We ran HSE06 on the oxygen-vacancy pair (O_i–V_Si) in 4H-carborundum (P6_3mc) (4H polytype, charge -1, spin 1/2, on the hexagonal site of Si, about Cs symmetry, nucleus: C with 4 Si at 1.87 to 1.89 Å, 2.87 Å from the atom with the most spin, mean of 2 alike) and found that its ¹³C hyperfine A-tensor eigenvalue closest to zero is 17.0 MHz, its ¹³C hyperfine tensor eigenvalue with the second-largest absolute value is 17.2 MHz, its principal ¹³C hyperfine coupling constant of largest magnitude is 27.1 MHz and its core polarisation term of the ¹³C isotropic HFCC is -2.97 MHz.